Simulation summary

1. rhombohedral Na4Ho3TmSe8 [R-3m, no. 166]: DFT-HSE06 (remark: 4f levels left out) calculated band-gap energy 2.6 eV
2. CsLi2SbI6 [R-3]: r²SCAN+rVV10 calculated band-gap energy 2.9 eV
3. Fe2AuAl [I4/mmm]: DFT-r2SCAN calculated band-gap energy 0.0 eV
4. Ca2LuRuO6 [P21/c]: DFT-HSE06 calculated band-gap energy 2.5 eV